Calculated properties

Calculations on N on O's site with added H near the interface of amorphous SiO2 on amorphous InGaZnO4 (1.3 Å into the amorphous InGaZnO4 from interface 1) with r2SCAN (remark: one site in one model; a metastable level in HSE06; the glass itself may hold the carrier; the passivant doesn't stay bonded at the defect; its depth differs with its charge; the same calculation in HSE06 missed its lab check) yield an Et − Ev (+2/+1), a-InGaZnO4 of 0.20 eV and an Et − Ev (+1/0), a-InGaZnO4 of 0.70 eV.

Calculations on a complex of a Ga vacancy and 2 added H near the a-Al2O3/a-InGaZnO4 interface (at a depth of 2.2 Å in amorphous InGaZnO4 from interface 1) with HSE06 (remark: one site in one model; a metastable level; includes a wider rearrangement of the stack; this method missed its lab check) yield an Et − Ev (+3/+2), a-InGaZnO4 of 1.20 eV.

Calculations on In-on-Hf substitutional defect near the amorphous HfO2/amorphous InGaZnO4 heterointerface (distance to interface 1 = 5.7 Å, in a-HfO2, O coordination number 7) with HISS (remark: one site in one model; a metastable level in HSE06; the same calculation in HSE06 missed its lab check) yield an Et − Ev (0/-1), a-InGaZnO4 of 1.60 eV.